First-principles data

Compound	Space group	Case	Theory	Remark	Ionization energy [eV]	lab value
AlGa2P2As (010)	Imm2	t_film = 5.9 Å	DFT (PBE)	-	5.40	-
Sb2Se2Te	-	sheet	MS2	-	5.51	-
Pb4S2SeTe (100)	C2/m	t_film = 21.1 Å	r2SCAN meta-GGA	-	5.24	-
PtHfS4	P2/m	2D sheet, number of layers: 2	r2SCAN+rVV10	doubtful: the cells may differ in a second way, such as a distortion that only some of them made, so their differences needn't come from the stated change	6.49	-
yttrium niobate (YNbO4)	P2/c	(001) surface, t_film = 10.5 Å	DFT-LDA	-	7.33	-
zirconium oxide (ZrO2)	Pca2_1	(100) surface, t_film = 8.0 Å	HSE06 hybrid DFT	doubtful: the cells may differ in a second way, such as a distortion that only some of them made, so their differences needn't come from the stated change	8.19	-
GeSi3 (100)	Pmn2_1	H-capped slab of thickness 11.6 Å	r2SCAN meta-GGA	-	4.71	-
CdPbTe2	R3m	2D sheet, number of layers: 2	PBE+D3(BJ)	doubtful	5.03	-
zinc-blende gallium(III) arsenide (110)	F-43m	t_film = 12.2 Å	r2SCAN meta-GGA	-	5.20	ionisation energy 5.49 eV ((110) face, photothreshold)
rock-salt silver(I) chloride (001)	Fm-3m	t_film = 8.2 Å	DFT (PBEsol)	-	5.39	AgCl (Fm-3m): ionisation energy 7.55 eV (UPS)
lithium borocarbide (LiBC)	P6_3/mmc	(11-20) surface, t_film = 8.2 Å	DFT-LDA	-	4.84	-
strontium sulphide (SrS)	-	film, in (001) orientation,, t ≈ 9 Å, outermost Sr atoms replaced with Ba	DFT-LDA	-	3.81	-
YOCl	P4/nmm	(101) surface, 9.9 Å film	HSE06@PBE	-	7.57	-
ZrMgLi2O4 (100)	I-4m2	t_film = 10.5 Å	r2SCAN meta-GGA	-	5.44	-
HfSn2SSe5	Cm	sheet, 2 layers	PBE+D3(BJ)	doubtful	5.90	-
B2NP	P3m1	(11-20) surface, 5.8 Å film	DFT (PBE)	-	5.28	-
Cd2PCl (11-20)	P3m1	t_film = 6.4 Å	HSE03	-	5.68	-
alpha-HgI2	P42/nmc	sheet, 5 layers	HSE06@PBE	-	6.56	-
Janus SnSSe	P3m1	sheet, 2 layers	rev-vdW-DF2	doubtful	6.54	-
reidite (zirconium orthosilicate)	I4_1/a	(101) surface, t_film = 12.9 Å	r2SCAN+rVV10	-	6.09	-
InGaSSe	R3m	sheet, 2 layers	HSE06 hybrid DFT	-	6.34	-
epsilon-InSe	P-6m2	sheet, 2 layers	HSEsol	-	6.14	-
HZO (HfZrO4)	Pmmn	(010) surface, t_film = 5.4 Å	DFT (PBE)	-	4.62	-
Ga3InSe4	-	2D sheet	r2SCAN meta-GGA	doubtful	6.03	-